Computed values

crystal & space group & method & median energy of optical transitions [eV] \\
\hline
Cd$_{4}$ZrTiO$_{8}$ & #17 & HLE17 & 6.621 \\
orthorhombic-II ZrO$_{2}$ & - & rMS-RPBEl & 8.100 \\